Simulation summary

Crystal	Symmetry	Functional	Plasma frequency [eV]	Rms Fermi velocity [×10⁵ m/s]	Resistivity times mean free path [×10⁻¹⁶ Ω m²]	Lowest plasma frequency [eV]	Highest plasma frequency [eV]	Resistivity times mean free path along best axis [×10⁻¹⁶ Ω m²]
Mg4Rh5Zn	P4/mmm	r2SCAN	6.67	7.38	8.31	5.95	7.00	7.40
B6 Hf3 Nb2	Cmmm	r2SCAN	4.26	5.66	16.4	2.87	6.01	8.41